| Crystal | Case | Functional | Remark | Result |
|---|---|---|---|---|
| SiO2 on Si(001) under 1.5% biaxial tension | Si atom (bonded to 1 O at 1.66 Å and 2 Si at 2.30 to 2.34 Å; 1.4 Å from the defect's centre; 0.9 Å into the Si from the interface) at an O vacancy (charge 0; 0.3 Å into the Si from the interface) in a stack | HSE06 ΔSCF | atoms' shifts narrowly missed their lab check; one small model of the interface; the frozen core made Si's shifts 12% too large in test molecules | Si 2p binding energy minus its mean over interior atoms of the silicon without the defect 0.86 eV |
| elemental silicon (Si) | complex of a vacancy and substitutional Ga, charge +1, atom: Si with 3 Si at 2.34 to 2.37 Å and 1 Ga at 2.37 Å, 2.4 Å from the defect | PBEsol ΔSCF on r²SCAN geometries | such values missed their lab check; one k-point can split like atoms by about 0.3 eV; the frozen core may make Si's shifts 10 to 20% too large | Si 2p core-electron binding energy shift (ΔCEBE) relative to the pristine lattice -0.06 eV |